First-principles data

(1 0 0) Pt4 Si1 surface (P4/nmm), 7.9-Å-thick slab | DFT-PBEsol | specific surface energy: 1.96 J m-2